[HSE06 hybrid DFT] B2 MnNi (space group Pm-3m): density of states within about 0.2 eV of the Fermi level = 0.134 states/eV per atom, spin polarisation near the Fermi level = 100 %, largest spin moment on one atom = 4.072 μB
[DFT (PBEsol)] CaMnS2O8 (space group C2/m), on the lattice of CaCoS2O8: largest spin moment on one atom = 4.250 μB